Calculations on Nb in place of one Ti atom 4.2 Å below the Si-terminated C49-TiSi2(021) surface (axes a < c < b) with rev-vdW-DF2 (remark: this method missed its lab check on pure metals; the real surface would probably be partly covered by its own adatoms) yield a formation energy of substitutional Nb on the Ti site (referenced to the elemental solids) of 0.25 eV and a segregation energy E_seg with respect to the same type of site at a depth of 4.5 Å (negative if this site is favoured) of -0.06 eV.